- monoclinic hafnium dioxide, Ba_Hf-W_Hf pair, charge +1, spin 1/2, about C1 symmetry, nucleus: Hf with 7 O at 2.00 to 2.79 Å, 2.79 Å from the atom with the most spin: PBEsol on HSE06 geometries (remark: a lower, rearranged state exists; the isotropic part lacks core polarization) ¹⁷⁷Hf isotropic hyperfine parameter a_iso -11.4 MHz, dipolar ¹⁷⁷Hf hyperfine coupling constant T (A∥ = a_iso + 2T) 0.05 MHz